First-principles data

Formula & Case & Theory & Remark & Closest approach of the molecule's Ru to any surface Mo atom [Å] & Closest approach of the molecule's C to any surface Mo atom [Å] & Closest approach of the molecule's H to any surface Mo atom [Å] & Adsorption-induced elongation of the molecule's longest-stretched Ru-C bond [%] & net molecular charge in the adsorbed state (Bader partitioning) [e] \\
\hline
clean Mo(110) & bis(2,4-dimethylpentadienyl)ruthenium adsorbed, surface cell area 1.12 nm² & r2SCAN+rVV10 & the adsorbed molecule has a nearly broken bond & 2.70 & 2.27 & 1.98 & 61 & -2.31 \\